Simulation summary

crystal  symmetry  method  remark  alloy formation energy referenced to the Fm-3m phases of copper and nickel [meV/atom]
Cu3Ni  Pm-3m  DFT-PBE  doubtful: it includes the strain energy of another functional's geometry  20.88